With DFT (r2SCAN), we obtain for MgCrPd6 in P4/mmm an elastic modulus c11 of 194 GPa, an elastic modulus c12 of 136 GPa, an elastic modulus c13 of 134 GPa, an elastic modulus c33 of 194 GPa, an elastic modulus c44 of 79.3 GPa and an elastic modulus c66 of 80.4 GPa.
Calculations on nickelskutterudite (NiAs3) in Im-3 with DFT (r2SCAN) yield an elastic modulus c11 of 197 GPa, an elastic modulus c12 of 56.9 GPa and an elastic modulus c44 of 50.2 GPa.
Calculations on Ba7Pt(BO3)6 in R-3 with DFT (r2SCAN) yield an elastic modulus c15 of 1.3 GPa.
With DFT (r2SCAN), we obtain for Ir7Zn5B3 in Pmma an elastic modulus c44 of 87.7 GPa, an elastic modulus c55 of 75.6 GPa and an elastic modulus c66 of 88.0 GPa.
With r²SCAN+rVV10, we obtain for La4Bi2N2S in C2/m an elastic modulus c44 of 37.6 GPa, an elastic modulus c55 of 13.3 GPa, an elastic modulus c66 of 38.5 GPa, an elastic modulus c15 of 10.1 GPa, an elastic modulus c25 of 3.5 GPa and an elastic modulus c35 of 2.7 GPa.
With r²SCAN+U, we obtain for K3MnO4 in I-42m (remark: elastically unstable) an elastic modulus c11 of 82.0 GPa, an elastic modulus c12 of 12.7 GPa, an elastic modulus c13 of 24.4 GPa, an elastic modulus c33 of 50.6 GPa, an elastic modulus c44 of -6.2 GPa and an elastic modulus c66 of -14.0 GPa.
Calculations on Ba8In in I4/mmm with DFT (r2SCAN) yield an elastic modulus c11 of 11.8 GPa, an elastic modulus c12 of 7.5 GPa, an elastic modulus c13 of 7.1 GPa, an elastic modulus c33 of 19.1 GPa, an elastic modulus c44 of 9.7 GPa and an elastic modulus c66 of 9.4 GPa.
Calculations on RbGd2CuSe4 in Cmcm with r²SCAN+rVV10 yield an elastic modulus c44 of 20.5 GPa, an elastic modulus c55 of 27.1 GPa and an elastic modulus c66 of 41.1 GPa.
Calculations on L12 Ti3Al with DFT (r2SCAN) yield an elastic modulus c11 of 160 GPa, an elastic modulus c12 of 83.1 GPa and an elastic modulus c44 of 98.1 GPa.
Calculations on Na3BiMg2O6 in C2/m with DFT (r2SCAN) yield an elastic modulus c46 of -0.9 GPa.
With DFT (r2SCAN), we obtain for Nb3W2Mo3 in Immm an elastic modulus c44 of 145 GPa, an elastic modulus c55 of 88.0 GPa and an elastic modulus c66 of 86.6 GPa.
Calculations on CrMnB in Fddd with DFT (r2SCAN) yield an elastic modulus c11 of 507 GPa, an elastic modulus c12 of 67.1 GPa, an elastic modulus c13 of 79.0 GPa, an elastic modulus c22 of 468 GPa, an elastic modulus c23 of 98.0 GPa and an elastic modulus c33 of 448 GPa.
Calculations on KIO2F2 in Pca21 with DFT (r2SCAN) yield an elastic modulus c11 of 39.2 GPa, an elastic modulus c12 of 18.9 GPa, an elastic modulus c13 of 7.3 GPa, an elastic modulus c22 of 34.5 GPa, an elastic modulus c23 of 25.2 GPa and an elastic modulus c33 of 36.9 GPa.
Calculations on BaB4Se7 in Pmn21 with DFT (r2SCAN) yield an elastic modulus c44 of 34.4 GPa, an elastic modulus c55 of 45.1 GPa and an elastic modulus c66 of 46.2 GPa.
With DFT (r2SCAN), we obtain for Y2NbC2 in C2/c an elastic modulus c11 of 271 GPa, an elastic modulus c12 of 57.3 GPa, an elastic modulus c13 of 66.4 GPa, an elastic modulus c22 of 185 GPa, an elastic modulus c23 of 55.9 GPa and an elastic modulus c33 of 269 GPa.
Calculations on Zr6GeAs3P2 in C2/m with DFT (r2SCAN) yield an elastic modulus c46 of -19.7 GPa.